With RPBE-D3//r2SCAN+rVV10, we obtain for hexafluoroacetylacetone (enol) adsorbed on amorphous Si3N4 with 4.3 NH2 and 4.3 NH per nm² (coverage 0.86 per nm², intact) (remark: not checked against measurements; one small patch, and a learned potential made the glass; the surface is metastable, as it has a lower form; at best metastable, as a reacted form is lower in r2SCAN+rVV10) an adsorption energy E_ads (negative = exothermic) of -0.59 eV.